DFT results

Compound	Case	Method	Remark	Result
clean Si(001)-(2×1)	reaction GeH3CH3(g) → GeH2CH3* + H* (dissociative adsorption) at facing atoms of two dimer rows (bare Si and bare Si), slab model with a 2.36 nm² lateral cell	r2SCAN+rVV10	not checked against measurements	adsorption energy before reaction (negative if bound) -0.67 eV
α-cristobalite SiO2(101) with a single-silanol surface concentration of 4.9 × 10¹⁴ cm⁻²	reaction Si-O-H* + AlMe3 → Si-O-AlMe2* + CH4 (next cycle's ligand exchange; following O-H* + SiCl4 → O-SiCl3* + HCl and then O-SiCl3* + H2O → O-SiCl2(OH)* + HCl and then O-SiCl2(OH)* + H2O → O-SiCl(OH)2* + HCl and then O-SiCl(OH)2* + H2O → O-Si(OH)3* + HCl; the grafted Si is bonded to one O of the surface), simulation box cross-sectional area: 1.63 nm2	HSE06-D3(BJ)//r2SCAN+rVV10	not checked against measurements	reactant adsorption energy (negative if bound) -1.18 eV; net energy change from isolated reactants to isolated products -2.09 eV; reaction energy from separated reactants to separated products at the most favorable site found -2.58 eV; energy change on going from infinitely separated reactants to surface-bound products, before any desorb -2.24 eV; E_des of the gas-phase product 0.16 eV